Computed values

Task: estimate the HSE06 on r2SCAN geometries result for an O atom (bonded to 1 Ga and 3 Zn at 1.97 to 2.03 Å) in amorphous InGaZnO$_4$ cooled from the melt at 270 K/ps (melt-quench model no. 4, without defects) (remark: such values missed their lab check; a learned potential made the glass).
Answer: ¹⁷O quadrupolar coupling constant C_Q -2.12 MHz